Calculated properties

Q: What does PBEsol ΔSCF on r2SCAN+rVV10 geometries give for an N atom (in C8H18N2W; bonded to C and W, and to Ga of the surface) of the adsorbed product of the step O-H* + O-W(NtBu)2(NMe2)* → (O)2W(NtBu)2* + HNMe2 (earlier: W(NtBu)2(NMe2)2 binds at O-H and loses NMe2 as HNMe2) on amorphous InGaZnO4 with 6.9 OH per nm² (coverage 0.86 per nm²) (remark: its lab check passed, but had no case like this; one small patch, and a learned potential made the glass; the surface is metastable, as it has a lower form; the product may have lower forms)?
A: The N 1s binding energy (referenced to the vacuum level of the adsorbate-free surface, calibrated to one measured line) is 402.52 eV.

Task: estimate the PBEsol ΔSCF on r2SCAN+rVV10 geometries result for an N atom (in C7H20NSi, which has no bond to the surface; bonded to H, 2 C and Si; donating an H bond to O) of reacted SiMe3(NEt2) (turned into C7H20NSi (with H from the slab, with no bond to the surface)) on hydroxyl-covered anatase TiO2(001) with a terminal OH density of 4.7 × 10¹⁴ cm⁻² (adsorbate coverage of 0.78 per nm²) (remark: its lab check passed, but had no case like this; the real surface's full reconstruction is left out; other products may be lower).
Answer: N 1s binding energy (referenced to the vacuum level of the adsorbate-free surface, calibrated to one measured line) 406.42 eV

Q: What does PBEsol ΔSCF on r2SCAN+rVV10 geometries give for a surface N atom (bonded to H and Si, and to Sb of the adsorbate; accepting an H bond from N, donating an H bond to N; level with the adsorbate-free surface's top heavy atom) beside the adsorbed product of the step N-H* + Sb(NMe2)3 → N-Sb(NMe2)2* + HNMe2 on β-Si3N4(0001) with 6.0 NH2 and 6.0 NH per nm² (coverage 0.67 per nm²) (remark: its lab check passed, but had no case like this; the product may have lower forms; less sure, as electrons probably drifted into a level that the hole pulls down)?
A: The N 1s binding energy (referenced to the vacuum level of the adsorbate-free surface, calibrated to one measured line) is 401.16 eV and the N 1s core-level shift with respect to the substrate line is 0.61 eV.

Q: What does r2SCAN ΔSCF on r2SCAN+rVV10 geometries give for a surface N atom (bonded to 2 H and Al, and to W of the adsorbate; donating an H bond to N; 0.2 Å above the adsorbate-free surface's top heavy atom) beside reacted WF6 (split into F5H2NW (with NH2 from the slab, on N) and F (on Al)) on NH2/H-terminated AlN(10-10) (one NH2 on each top-layer Al, one H on each top-layer N) (adsorbate coverage of 1.08 per nm²) (remark: its lab check passed, but had no case like this; other products may be lower)?
A: The N 1s binding energy (referenced to the vacuum level of the adsorbate-free surface, calibrated to one measured line) is 402.59 eV, the N 1s core-level shift with respect to the substrate line is 1.72 eV, the initial-state contribution to the substrate-referenced nitrogen 1s binding-energy shift is 1.00 eV and the screening component of the substrate-referenced nitrogen 1s binding-energy shift is 0.72 eV.